orthorhombic Al4 Mo1 Nb1 Pt2 (space group Pmm2, #25) by v2-sregTM -> electronic density of states near the Fermi level (within about 0.4 eV) 0.655 states/eV per atom